## 8-formula-unit BaTiO3 perovskite supercell with 1 Na substituted for Ba and 1 Ta for Ti, one quasirandom supercell, relaxed to zero stress, Cm, pseudocubic axes chosen so that a ≤ b ≤ c
DFT-LDA results
remark: not checked against measurements
length of lattice vector a: 3.946 Å
unit cell parameter b: 3.946 Å
unit-cell edge length c: 3.951 Å
volume per formula unit: 61.52 Å³
mean bridging-anion bond angle between neighbouring octahedra: 174.2 °
largest cell-angle deviation Δθ_max from 90°: 0.1 °

## NaCl-type CaO with 2 Be substituted for Ca per 16 formula units, unstressed P-1 structure, one quasi-random configuration, a ≤ b ≤ c in pseudocubic notation
GGA-PBEsol results
remark: not checked against measurements
length of lattice vector a: 4.731 Å
unit cell parameter b: 4.738 Å
unit-cell edge length c: 4.751 Å
volume per formula unit: 26.60 Å³
largest cell-angle deviation Δθ_max from 90°: 1.9 °

## zinc blende Al0.67Sc0.33N with Zn on 2.08% of the cation sites and O on 2.08% of the anion sites, stress-free, one quasi-random Al31Sc16ZnN47O cell
GGA-PBEsol results
remark: not checked against measurements
unit-cell dimension a: 4.535 Å

## cation-codoped polar orthorhombic ZrO2 containing Ca (6.25% of cation sites) and Ta (12.5% of cation sites), unstressed, disorder represented by a single Zr26Ta4Ca2O64 quasirandom cell
HSE results
remark: not checked against measurements
unit-cell dimension a: 5.269 Å
b-axis lattice parameter: 5.049 Å
cell parameter c: 5.095 Å

## layered hexagonal phase of ZnO with a beryllium cation fraction of 8.33%, constrained to stay flat, lattice-matched in plane to wurtzite (0001), biaxially strained by -1%, one SQS supercell (Zn44Be4O48)
DFT-LDA results
remark: not checked against measurements
unit-cell dimension a: 3.110 Å
cell parameter c: 5.092 Å

## zinc blende AlN co-doped with 8.33% Be and 8.33% Zr on the cation sites, unstressed, disorder represented by a single Al40Be4Zr4N48 quasirandom cell
DFT-LDA results
remark: not checked against measurements
unit-cell dimension a: 4.363 Å

## TiO2 (rutile, 8 f.u.) with Zn-for-Ti substitution (×1) and interstitial Zn (×1), most stable ordering identified (Cm), optimized at zero stress, undistorted rutile axes labeled so that a ≤ b
DFT-LDA results
remark: not checked against measurements; functionals give different forms of the rutile cell; the relaxation didn't fully converge
length of lattice vector a: 4.556 Å
unit cell parameter b: 4.704 Å
unit-cell edge length c: 2.945 Å
volume per formula unit: 31.55 Å³
largest cell-angle deviation Δθ_max from 90°: 0.8 °

## zinc blende Al0.75Sc0.25N co-doped with 2.08% Zn and 2.08% Zr on the cation sites, unstressed, disorder represented by a single Al34Sc12ZrZnN48 quasirandom cell
r2SCAN+rVV10 results
remark: not checked against measurements
unit-cell dimension a: 4.507 Å

## gallium monosulfide in #194, β-GaS structure
r2SCAN+rVV10 results
length of lattice vector a: 3.581 Å
cell parameter along the c axis: 15.567 Å

## cation-codoped polar orthorhombic HfO2 containing Ba (3.12% of cation sites) and Ta (6.25% of cation sites), unstressed, disorder represented by a single Hf29Ta2BaO64 quasirandom cell
r2SCAN+rVV10 results
remark: not checked against measurements
unit-cell dimension a: 5.249 Å
b-axis lattice parameter: 5.038 Å
cell parameter c: 5.064 Å

## beryllium and silicon co-doped GaN, rocksalt phase, at 4.17% and 4.17% of the cation sites, respectively, unstressed, disorder represented by a single Ga44Be2Si2N48 quasirandom cell
GGA-PBEsol results
remark: not checked against measurements
unit-cell dimension a: 4.206 Å

## layered hexagonal phase of ZnS with a magnesium cation fraction of 25%, constrained to stay flat, unstressed, disorder represented by a single Zn36Mg12S48 quasirandom cell
DFT-LDA results
remark: not checked against measurements
unit-cell dimension a: 3.991 Å
cell parameter c: 5.484 Å

## anatase TiO2 with 4 V for Ti and 1 Ti vacancy in 16 formula units, lowest arrangement found, stress-free, space group C2, the ideal anatase cell's axes a ≤ b
r2SCAN+rVV10 results
remark: not checked against measurements
length of lattice vector a: 3.768 Å
unit cell parameter b: 3.768 Å
unit-cell edge length c: 9.365 Å
volume per formula unit: 33.24 Å³
largest cell-angle deviation Δθ_max from 90°: 0.4 °

## NaCl-type CaO with 8 Ba substituted for Ca per 16 formula units, space group P1, single quasi-random configuration, relaxed stress-free cell, referred to pseudocubic axes a ≤ b ≤ c
r2SCAN+rVV10 results
remark: not checked against measurements
length of lattice vector a: 5.166 Å
unit cell parameter b: 5.168 Å
unit-cell edge length c: 5.220 Å
volume per formula unit: 34.84 Å³
largest cell-angle deviation Δθ_max from 90°: 0.9 °

## coherent rutile TiO2/HfO2 multilayer with periodic (100) stacking, P2 structure, 7/1 cation layers per period, no external stress, axes as in undistorted rutile
GGA-PBEsol results
remark: not checked against measurements; the rutile cell can't hold a distortion that may lower it
length of lattice vector a: 4.623 Å
unit cell parameter b: 4.617 Å
unit-cell edge length c: 2.986 Å
volume per formula unit: 31.87 Å³
largest cell-angle deviation Δθ_max from 90°: 0.1 °

## TiO2:Ga (rutile, 2 Ga_Ti + 1 V_O in 8 f.u.), lowest-energy arrangement considered, (101) film with in-plane lattice parameters fixed to those of IrO2, SG P1, axes as in ideal rutile
DFT-LDA results
remark: not checked against measurements; for one orientation of the dopants; the film keeps a shear from its dopants' order
length of lattice vector a: 4.592 Å
unit cell parameter b: 4.440 Å
unit-cell edge length c: 2.957 Å